Calculated properties

Crystal & Space group & System & Method & Remark & N(E) within ~0.4 eV of EF [states/eV per atom] \\
\hline
Cd₃Se₂Te & P3̄m1 & Bi_{Te}, 1 out of 4 & LDA & - & 0.280 \\
Au2CuSn3 & P-3m1 & Sb substituting for Sn (site 1 of 3), 16.7% Sb & GGA-PBE & - & 0.390 \\
TiMoAl10 & P312 & Zn substituting for Al (site 4 of 5), 1 in 30 & GGA-PBEsol & doubtful & 0.526 \\
GaGe₂SbTe₅ & P3m1 & - & optB88-vdW & - & 0.372 \\